Formula & Symmetry & Case & Method & Remark & Result \\
\hline
the product complex of the gas-phase ligand exchange Ti(CH3)2I2 + Al(CH3)3 → Ti(CH3)3I + Al(CH3)2I & - & singlet & ωB97X-D3(BJ) & - & scissile Ti–I bond distance 2.86 angstrom; titanium-iodine bond order from Mayer analysis for the bond that the reaction breaks 0.55; scissile Al–C bond distance 4.44 angstrom; aluminum-carbon bond order from Mayer analysis for the bond that the reaction breaks 0.00; separation of the titanium and carbon atoms between which the reaction forms a bond 2.03 angstrom; Ti-C Mayer bond order (bond formed by the reaction) 1.19 \\
gas-phase dissociative ionization e⁻ + Zr(SiMe3)(OMe)3 → Zr(SiMe3)(OMe)2 + OCH3⁺ (rearranged) + 2 e⁻ & - & - & B2GP-PLYP-D3(BJ)//ωB97X-D3(BJ) & not checked against measurements & reaction threshold energy from thermochemistry at 0 K 12.49 eV \\
cubic Al3Sc & Pm-3m, cubic & randomly distributed substitutional Sb on Al sites, 2.9 defects per 100 lattice sites, i.e. 4% of the Al sublattice, static lattice, directionally averaged & r²SCAN + Kubo-Greenwood on PBEsol geometries & the extrapolation to zero broadening is over 20% unsure & residual electrical resistivity 8.4 μΩ-cm; residual resistivity per unit defect concentration 2.9 μΩ cm per % of sites \\
gas-phase formation of SiHCl(NH2)2 and HCl from SiHCl2NH2 and NH3 by protonolysis & - & - & PBE0-D3(BJ)//ωB97X-D3(BJ) & the same calculation in ωB97M-V missed its lab check on activation energies; the saddle lies below the separated products & 298 K activation enthalpy for the singlet channel measured from the separated-reactant asymptote 7.8 kJ mol⁻¹ \\
otherwise bare Ge(001)-(2×1) & - & reaction AsH* → As* + H* (decomposition of an adsorbed fragment; the group's H moves to a surface Ge atom that is three or more bonds from its site) bridging neighbouring atoms of two dimers in one row (Ge and Ge), 2.56 nm² slab cell & r²SCAN+rVV10 & not checked against measurements; other bonds change too; the surface rearranged as it relaxed & ΔrE -0.37 eV \\
a single Al adatom on graphene under 1.5% of biaxial tension & - & - & transition-state theory on r²SCAN+rVV10 & this method missed its lab check on barriers; only a scale, as the barrier is under 3 kT & hopping rate per path in the easiest direction at 250 °C 2.2e+11 s⁻¹; hopping rate per path in the easiest direction at 400 °C 3.7e+11 s⁻¹ \\
GaAs & - & O replacing As paired with a vacancy on the As sublattice, net magnetization 1 μB (q = +1), 0 μB (q = 0), metastable geometry for q = +1 & HISS & one charge is never the lowest (negative U); from an extrapolated curve; such values missed their lab check & energy released on relaxing charge state +1 from the equilibrium geometry of charge state 0 to its own 0.60 eV \\
Hf(C2H5)I3···Zn(C2H5)I product complex formed by gas-phase ligand exchange between HfI4 and Zn(C2H5)2 & - & singlet spin state & PBE0-D3(BJ)//ωB97X-D3(BJ) & not checked against measurements & relative enthalpy at 298 K (vs. separated reactants) -66.0 kJ mol⁻¹ \\
tetragonal PbTiO3 & - & Ag replacing Ti & HSE06 & this charge state isn't settled & nearest-neighbour Ag–O distance, charge state +3 1.95 angstrom; Ag dopant offset from the lattice site at q = +3 0.28 angstrom; nearest-neighbour Ag–O distance, charge state +1 1.99 angstrom; Ag dopant offset from the lattice site at q = +1 0.24 angstrom; nearest-neighbour Ag–O distance, charge state -1 1.98 angstrom; Ag dopant offset from the lattice site at q = -1 0.21 angstrom \\
bare Ta(110) & - & Ta atom (in Cl3Ta; bonded to 3 Cl, and to 4 Ta of the surface) of reacted TaCl5 (split into Cl3Ta (on Ta) and 2 × Cl (on Ta)), coverage 0.81 per nm² & RPBE ΔSCF on r²SCAN+rVV10 geometries & not checked against measurements; other products may be lower; less sure for a transition metal in a compound & Ta 4f7/2 BE shift from Ta with 5 bonded Cl neighbors in TaCl5 vapor (WF of the adsorbate-free surface added) -5.83 eV \\
AlH3(N(CH3)3) adsorbed on Al-terminated θ-CuAl2(001) precovered with 1.1 iPr-amd per nm² & - & 1.83 nm² cell, iPr-amd: N,N'-diisopropylacetamidinate & optB88-vdW//rev-vdW-DF2 & the same calculation in rev-vdW-DF2 missed its lab check on clean surfaces & adsorption energy ΔE_ads (exothermic negative) -1.46 eV \\
o-phase Hf0.5Zr0.5O2(100) on an amorphous SiO2 layer & - & added Cl atom (bonded to 1 Hf at 2.47 Å and 1 Zr at 2.52 Å with an angle of 103°; 0.1 Å into the amorphous SiO2 from the interface) at an O vacancy with added Cl (charge -1; 0.1 Å into the amorphous SiO2 from the interface) in a stack & r²SCAN ΔSCF on HSE06 geometries & atoms' shifts narrowly missed their lab check; one small model of the interface; the alloy is an ordered stand-in; includes a wider rearrangement of the stack; atoms move off their sites & core-level Cl 2p3/2 binding energy (from the valence band maximum of orthorhombic Hf0.5Zr0.5O2, calibrated to one measured line) 195.98 eV \\